Simulation summary

Formula, Case, Functional, Remark, 0 K bond dissociation energy [eV]
the gas-phase dissociation Mo(vinyl)F5 → MoF5 + C2H3, -, ωB97M-V//ωB97X-D3(BJ), not checked against measurements, 1.28
loss of one Mo atom from Mo(O2CH) to give O2CH in the gas phase, -, ωB97M-V//ωB97X-D3(BJ), not checked against measurements, 3.80
cleavage of the GeCl3–O2CH bond in gas-phase GeCl3(O2CH), -, r2SCAN-D4//ωB97X-D3(BJ), not checked against measurements, 3.41
gas-phase dissociation AlMe(NH2) → AlMe + NH2, -, B2GP-PLYP-D3(BJ)//ωB97X-D3(BJ), not checked against measurements, 3.00
the gas-phase dissociation WHF → WH + F, -, ωB97M-V//ωB97X-D3(BJ), not checked against measurements, 5.71
RhHF + H channel of gas-phase RhH2F dissociation, -, CCSD(T)//ωB97X-D3(BJ), "not checked against measurements; a species has a lower, rearranged form", 2.83
MgI + I channel of gas-phase MgI2 dissociation, -, CCSD(T)//ωB97X-D3(BJ), not checked against measurements, 3.35
Cu(PH3) + Cl channel of gas-phase CuCl(PH3) dissociation, -, PBE0-D3(BJ)//ωB97X-D3(BJ), not checked against measurements, 4.90
the gas-phase dissociation IrCl2(OH) → IrCl(OH) + Cl, -, CCSD(T)//ωB97X-D3(BJ), not checked against measurements; a ground state's spin is unsure, 2.70
gas-phase dissociation NEtMe2 → (CH3)2NCHCH3 + H, parent molecule: ethyldimethylamine, ωB97M-V//ωB97X-D3(BJ), not checked against measurements, 3.84
WSCl2 + Cl channel of gas-phase WSCl3 dissociation, -, ωB97M-V//ωB97X-D3(BJ), not checked against measurements; a ground state's spin is unsure, 3.77
MoCl + O channel of gas-phase MoOCl dissociation, -, PBE0-D3(BJ)//ωB97X-D3(BJ), not checked against measurements, 5.96